crystal, space group, system, method, remark, γ_surf [J m⁻²]
Hf2PtNiSi2(11-20) surface, R3m, 8.3 Å thick layer, HSE12s, doubtful: it includes the strain energy of another functional's geometry, 2.37
Mg2LaZn4(100) surface, I4/mmm, 10.4 Å thick layer, r2SCAN+SOC, -, 1.08
CuPSe(001) surface, Pnma, 5.4 Å thick layer, r²SCAN, -, 0.97
Ba2CaFeO6(110) surface, Fm-3m, 8.7 Å thick layer, r²SCAN, doubtful: it includes the strain energy of another functional's geometry, 1.20